Hf-Pt compound HfPt2 (I4/mmm), (101) face, film thickness 12.7 Å by optB88-vdW → calculated E_gap 0.0 eV